Computed values

1. magnesium indium nitride Mg2InN (R-3m, #166): hybrid DFT (HSE06) volume per atom 17.1 A^3/atom
2. cadmium ruthenium fluoride CdRuF6 (R-3, #148): SevenNet-l3i5 (machine-learned potential) volume per atom 15.7 A^3/atom